[PBE] monoclinic hafnium oxide [P21/c], +2% uniaxial strain along [010]: strain-induced change in total energy = 3.782 meV/atom, uniaxial normal stress (compression negative) = 5.266 GPa
[MACE-MPA-0 (machine-learned potential)] NiRu2 [C2/m], -1% biaxial strain in the (001) plane: strain-induced change in total energy = 3.948 meV/atom, average of the two in-plane principal stresses (tension taken as positive) = -4.995 GPa